First-principles data

Q: What does MACE-MPA-0 (machine-learned potential) give for Co3CuAl4 in P4/mmm?
A: The lowest optical phonon at the zone centre (negative if imaginary) is 108.5 cm⁻¹.